DFT results

Ge5SnS5Te (P3m1), -1.2% biaxial strain in the (0001) plane
functional: hybrid DFT (HSE06)
calculated energy band gap: 0.3 eV

alpha-AuO₂F₆
functional: r2SCAN+D3(BJ)
longest center-to-vertex distance in the O coordination polyhedron: 1.135 Å

titanium orthosilicate (Cmmm, No. 65)
functional: PBE0
calculated energy band gap: 3.4 eV

Sn₂As₂STe₄ (P3̄m1, No. 164)
functional: DFT-LDA
second-order elastic constant C33: 56.97 GPa
second-order elastic constant C44: 43.92 GPa
Poisson's ratio (Hill): 0.237

Li2HgBr2I2 (P1)
functional: TM
effective mass of electrons: 0.48 m₀

Mg₂Cd₂STe₃ (Cm, No. 8), under 1 GPa
functional: DFT (PBEsol)
volume: 30 A^3/atom

Rb₂PdH₆ (Fm3̄m, No. 225), uniaxial strain ε = -0.8% along [110]
functional: DFT (r2SCAN)
lowest zone-center optical phonon frequency (negative if imaginary): 76.50 cm-1
relative permittivity εr (electronic contribution, averaged over directions): 2.663
static refractive index n(0) averaged over directions: 1.632

HgGa₄P₄Te (R3m, No. 160), -2.4% (0001) biaxial strain
functional: DFT (r2SCAN)
unit-cell parameter a: 3.850 Å
unit-cell parameter c: 51.00 Å
density ρ: 5.563 g/cm3
nearest-neighbor distance averaged over all atoms: 2.390 Å
shortest bond length from Ga to its first coordination sphere: 2.354 Å
longest center-to-vertex distance in the Ga coordination polyhedron: 2.618 Å

YBiSe₂F₂ (Pm, No. 6)
functional: vdW-DF3-opt1
volume: 20 A^3/atom

InGa₃Te₃S (P3m1, No. 156), -1% (0001) biaxial strain
functional: HSE06+D3
lowest zone-center optical phonon frequency (negative if imaginary): 14.64 cm-1

lanthanum(III) selenide (Pnma, No. 62)
functional: DFT (r2SCAN)
ΔEf: -2.4 eV atom⁻¹
experiment: La2Se3 (I-43d): formation enthalpy -933.5 kJ/mol

Ba₂SrCaO₄ (P2/m, No. 10), +3.6% shear, axes [100] and [010]
functional: DD-r2SCANH
calculated energy band gap: 4.8 eV